{"compound": "polar o-phase (Pca21) HfO2 (001) film with 6 layers of metal ions and vacuum on both sides", "system": "[001] polar axis, two-sided H2O adsorption, 4 per side per 26 Å² cell, sides defined by the as-cut polarization", "method": "HSE06 on r²SCAN+rVV10 geometries", "remark": "not checked against measurements", "energy of the parent bulk crystal relative to the bulk monoclinic (P21/c) phase [meV per cation]": 72.4}
{"compound": "a free-standing (111) film of 5 cation layers cut from polar orthorhombic (Pca21) ZrO2", "system": "polar axis c, with 1 HCl taken up on each face per 46 Å² cell", "method": "PBEsol on r²SCAN+rVV10 geometries", "remark": "not checked against measurements", "energy of the parent bulk crystal relative to the bulk monoclinic (P21/c) phase [meV per cation]": 52.3}